{"formula": "W/TiN/W trilayer of bcc W(110) and N-terminated rock-salt TiN(111), 7 atomic planes thick", "case": "listed from the bottom up, matched at 10:9:10 surface cells, strained by up to 1.3%, close-packed rows parallel", "xc": "DFT (PBEsol)", "remark": "the same calculation in r2SCAN missed its lab check; an idealized interface", "work of adhesion (between the TiN and the upper W) [J/m²]": 5.42}
{"formula": "the coincidence interface of Mo(110) with N-terminated wurtzite AlN(000-1)", "case": "matched at 6:5 surface cells, rotated by 19.5°, AlN strained by 1.4% and -0.6%", "xc": "RPBE", "remark": "the same calculation in r2SCAN missed its lab check; an idealized interface", "work of adhesion [J/m²]": 3.42}
{"formula": "interface joining the (111) face of fcc copper to the (110) face of Os₂Al₃-type Ru₂Al₃", "case": "listed from the bottom up, matched at 12:2 surface cells, strained by up to 2.6%, each crystal's close-packed rows turned from the last one's by 11°", "xc": "RPBE", "remark": "the same calculation in r2SCAN missed its lab check; an idealized interface", "work of adhesion (between the lower Cu and the upper Ru2Al3) [J/m²]": 2.32}
{"formula": "hcp Ru(0001) / 4 atomic planes of bcc Mo(110) / hcp Ru(0001) junction", "case": "listed from the bottom up, matched at 15:14:15 surface cells, strained by up to 1.8%, each crystal's close-packed rows turned from the last one's by 11° then 11°", "xc": "DFT (r2SCAN)", "remark": "this method missed its lab check; an idealized interface", "work of adhesion (between the Mo and the upper Ru) [J/m²]": 4.97}
{"formula": "hcp Ru(0001) / δ-Ni2Si(010) junction", "case": "listed from the bottom up, matched at 11:2 surface cells, strained by up to 1.8%, each crystal's close-packed rows turned from the last one's by 1°", "xc": "DFT (r2SCAN)", "remark": "this method missed its lab check; an idealized interface", "work of adhesion (between the lower Ru and the upper Ni2Si) [J/m²]": 4.29}
{"formula": "the fcc Cu(111) / 4 atomic planes of fcc Rh(111) / fcc Cu(111) junction", "case": "listed from the bottom up, strained by up to 3.9%, close-packed rows parallel, the two leads aligned", "xc": "DFT (r2SCAN)", "remark": "this method missed its lab check; an idealized interface; it has moments that may be an artifact", "work of adhesion (between the Rh and the upper Cu) [J/m²]": 3.64}
{"formula": "N-terminated (111) interface of NaCl-structure TiN with (111)-oriented FCC Ir", "case": "listed from the bottom up, matched at 13:16 surface cells, strained by up to 0.4%, each crystal's close-packed rows turned from the last one's by 14°", "xc": "DFT (r2SCAN)", "remark": "this method missed its lab check; an idealized interface", "work of adhesion (between the lower TiN and the upper Ir) [J/m²]": 1.85}
{"formula": "Ta-terminated rock-salt TaN(111) / CsCl-type NiAl(110) junction", "case": "listed from the bottom up, matched at 11:8 surface cells, strained by up to 1.8%, each crystal's close-packed rows turned from the last one's by 8°", "xc": "RPBE", "remark": "the same calculation in r2SCAN missed its lab check; an idealized interface", "work of adhesion (between the lower TaN and the upper NiAl) [J/m²]": 3.44}
{"formula": "Ta(110)/Cu(111) bcc/fcc interface", "case": "the lowest in energy of 3 small samples, listed from the bottom up, matched at 10:14 surface cells, strained by up to 1.6%, each crystal's close-packed rows turned from the last one's by 9°, with about 25% of the atoms exchanged at random between the two interfacial planes", "xc": "DFT (r2SCAN)", "remark": "this method missed its lab check; the mixing is imposed, and needn't be stable", "work of adhesion (between the lower Ta and the upper Cu, including the energy of unmixing) [J/m²]": 2.99}
{"formula": "the fcc Cu(111) / C11b Re2Al(103) junction", "case": "listed from the bottom up, matched at 18:5 surface cells, strained by up to 1.5%, each crystal's close-packed rows turned from the last one's by 3°", "xc": "DFT (r2SCAN)", "remark": "this method missed its lab check; an idealized interface; it has moments that may be an artifact", "work of adhesion (between the lower Cu and the upper Re2Al) [J/m²]": 3.48}
{"formula": "junction of (111)-oriented fcc iridium with (0001)-oriented C40-phase TaSi₂", "case": "listed from the bottom up, matched at 3:1 surface cells, strained by up to 0.7%, close-packed rows parallel", "xc": "RPBE", "remark": "the same calculation in r2SCAN missed its lab check; an idealized interface", "work of adhesion (between the lower Ir and the upper TaSi2) [J/m²]": 4.60}
{"formula": "Ir2Si-terminated MnP-type IrSi(101) / 4 atomic planes of hcp Ru(0001) / Ir2Si-terminated MnP-type IrSi(101) junction", "case": "listed from the bottom up, matched at 3:12:3 surface cells, strained by up to 2.8%, close-packed rows parallel, the two leads aligned", "xc": "DFT (r2SCAN)", "remark": "this method missed its lab check; an idealized interface; a lower structure may exist", "work of adhesion (between the Ru and the upper IrSi) [J/m²]": 3.81}
{"formula": "coincidence interface of NiAl(110) with O-terminated α-quartz SiO2(0001)", "case": "matched at 15:8 surface cells, rotated by 30°, SiO2 strained by 2.9% and 0.8%", "xc": "r2SCAN+rVV10", "remark": "the same calculation in r2SCAN missed its lab check; an idealized interface; a lower structure may exist; the partner has distorted; the bare oxygen-rich face may have a lower form", "work of adhesion [J/m²]": 5.32, "work of separation (each face keeping its interfacial atoms) [J/m²]": 6.00}
{"formula": "rocksalt-ZrN(001)/fcc-Cu(111) interface", "case": "listed from the bottom up, matched at 8:15 surface cells, strained by up to 1.3%, close-packed rows parallel", "xc": "DFT (PBEsol)", "remark": "the same calculation in r2SCAN missed its lab check; an idealized interface", "work of adhesion (between the lower ZrN and the upper Cu) [J/m²]": 1.58}
{"formula": "the C11b MoSi2(110) / C11b WSi2(110) junction", "case": "listed from the bottom up, strained by up to 0.2%, close-packed rows parallel", "xc": "DFT (r2SCAN)", "remark": "this method missed its lab check; an idealized interface", "work of adhesion (between the lower MoSi2 and the upper WSi2) [J/m²]": 4.70}
{"formula": "Mo(110)/2 ML Ti(0001)/Mo(110) (bcc/hcp/bcc) stack", "case": "listed from the bottom up, matched at 15:14:15 surface cells, strained by up to 0.9%, close-packed rows parallel", "xc": "RPBE", "remark": "the same calculation in r2SCAN missed its lab check; an idealized interface; a layer is distorted or partly rebuilt", "work of adhesion (between the Ti and the upper Mo) [J/m²]": 4.33}
{"formula": "the fcc Cu(111) / B20 RhSi(001) junction", "case": "listed from the bottom up, matched at 15:4 surface cells, strained by up to 2.4%, each crystal's close-packed rows turned from the last one's by 6°", "xc": "DFT (r2SCAN)", "remark": "this method missed its lab check; an idealized interface", "work of adhesion (between the lower Cu and the upper RhSi) [J/m²]": 2.25}
{"formula": "the hcp Ru(0001) / C2/m CuAl(010) junction", "case": "listed from the bottom up, matched at 11:1 surface cells, strained by up to 2.7%, each crystal's close-packed rows turned from the last one's by 5°", "xc": "DFT (r2SCAN)", "remark": "this method missed its lab check; an idealized interface; a lower structure may exist", "work of adhesion (between the lower Ru and the upper CuAl) [J/m²]": 4.12}
{"formula": "interface joining the (111) face of fcc copper to the (110) face of CsCl-type IrAl", "case": "listed from the bottom up, matched at 12:5 surface cells, strained by up to 1.7%, each crystal's close-packed rows turned from the last one's by 5°", "xc": "DFT (r2SCAN)", "remark": "this method missed its lab check; an idealized interface", "work of adhesion (between the lower Cu and the upper IrAl) [J/m²]": 3.13}
{"formula": "hcp Ru(0001) / 4 atomic planes of CsCl-type RuAl(110) / hcp Ru(0001) junction", "case": "listed from the bottom up, matched at 15:8:15 surface cells, strained by up to 2.6%, close-packed rows parallel", "xc": "RPBE", "remark": "the same calculation in r2SCAN missed its lab check; an idealized interface", "work of adhesion (between the RuAl and the upper Ru) [J/m²]": 3.92}
{"formula": "fcc Cu(001) / Al-terminated CsCl-type NiAl(001) junction", "case": "listed from the bottom up, matched at 5:4 surface cells, strained by up to 0.7%, each crystal's close-packed rows turned from the last one's by 27°", "xc": "DFT (PBEsol)", "remark": "the same calculation in r2SCAN missed its lab check; an idealized interface", "work of adhesion (between the lower Cu and the upper NiAl) [J/m²]": 3.03}
{"formula": "fcc-Rh(111)/bcc-Mo(110) (4 ML)/fcc-Rh(111) junction", "case": "listed from the bottom up, matched at 6:5:6 surface cells, strained by up to 3%, each crystal's close-packed rows turned from the last one's by 19° then 19°, the two leads twinned", "xc": "RPBE", "remark": "the same calculation in r2SCAN missed its lab check; an idealized interface; a lower structure may exist", "work of adhesion (between the Mo and the upper Rh) [J/m²]": 4.10}
{"formula": "the fcc Cu(111) / Ta-terminated CuAl2-type Ta2Si(110) junction", "case": "listed from the bottom up, matched at 4:1 surface cells, strained by up to 0.2%, each crystal's close-packed rows turned from the last one's by 29°", "xc": "RPBE", "remark": "the same calculation in r2SCAN missed its lab check; an idealized interface; a lower structure may exist", "work of adhesion (between the lower Cu and the upper Ta2Si) [J/m²]": 2.06}
{"formula": "the bcc Mo(110) / D022 Al3Ta(112) junction", "case": "listed from the bottom up, matched at 12:3 surface cells, strained by up to 1%, close-packed rows parallel", "xc": "RPBE", "remark": "the same calculation in r2SCAN missed its lab check; an idealized interface", "work of adhesion (between the lower Mo and the upper Al3Ta) [J/m²]": 3.71}